DFT results

formula  case  method  remark  result
bare TiN(100)  MoO2Br2 adsorbed on a full inhibitor layer of acetic acid (bound by AcOH → C2H3O2* + ½ H2; 5.6 per nm²), less one molecule per cell,, 1.78 nm² cell  rev-vdW-DF2//r2SCAN+rVV10  not checked against measurements  molecular adsorption energy (negative if bound) -2.16 eV
aminated m-HfO2(001) with 3.8 bridging NH2/nm² and 3.8 bridging OH/nm²  reaction Mo(CO)6 → MoC6O6* (in which its C bonds to the surface's O), cell footprint 1.06 nm²  rev-vdW-DF2//r2SCAN+rVV10  not checked against measurements; the slab has a lower form  reaction energy (from the separated reactants to the adsorbed products) 0.00 eV
W (110), bare  reaction Hf(MeCp)2Me(OMe) → C14H19HfO* + H* (by C-H scission; Hf(MeCp)2Me(OMe) = methoxo(methyl)bis(methylcyclopentadienyl)hafnium) at a full inhibitor layer of butanethiol (bound by BuSH → C4H9S* + ½ H2; 6.1 per nm²), less one molecule per cell,, in-plane cell area 1.48 nm², pressure of the gas 10 Pa  transition-state theory on optB88-vdW//r2SCAN+rVV10  not checked against measurements; an unconfirmed saddle; the reference layer relaxed to a lower form; with estimated vibrations  Arrhenius activation energy of the reaction from the adsorbed state (250 °C) 2.01 eV; log10 of the rate constant of the reaction from the adsorbed state in s⁻¹ (250 °C) -8.7; log10 of the reverse rate constant in s⁻¹ (250 °C) 8.5; log10 of the reaction probability per collision (250 °C) -19.2
Cu (111), bare  reaction AlHMe2 → AlHMe* + Me* (AlHMe2 = hydridodimethylaluminium) at a full inhibitor layer of butanethiol (bound by BuSH → C4H9S* + ½ H2; 6.1 per nm²), cell footprint 1.48 nm²  r2SCAN+rVV10  not checked against measurements; the inhibitors move aside, over an unknown barrier  reaction energy (from the separated reactants to the adsorbed products) 0.72 eV
a-SiO2 surface terminated by 4.1 Si-CH3 nm⁻²  reaction Hf(NEtMe)4 → Hf(NEtMe)3* + NEtMe* (opening one of the surface's Si-O bonds; Hf(NEtMe)4 = tetrakis(ethylmethylamido)hafnium), in-plane cell area 1.45 nm², pressure of the gas 10 Pa  transition-state theory on optB88-vdW//r2SCAN+rVV10  r2SCAN+rVV10 missed its lab check on sticking probabilities; a lower path may exist; may include the release of crowding strain; one patch of a glass that a learned potential made; the saddle covers only part of the step; the slab may have a lower form  log10 of the net rate per site in s⁻¹, ignoring competing reactions (150 °C) -16.0; log10 of the net rate per site in s⁻¹, ignoring competing reactions (250 °C) -14.5; log10 of the net rate per site in s⁻¹, ignoring competing reactions (350 °C) -13.5; log10 of the net rate per site in s⁻¹, ignoring competing reactions (450 °C) -12.8
Ru(0001)-(1×1)-H with H in fcc sites  RuO4 adsorbed, cell footprint 1.01 nm²  r2SCAN+rVV10  a lower, reacted state exists; includes a rearrangement of the surface  shortest distance from the molecule's O to the surface's Ru 2.11 Å; elongation of the molecule's most stretched Ru-O bond on adsorption 14 %; net Bader charge of the adsorbed molecule -1.03 e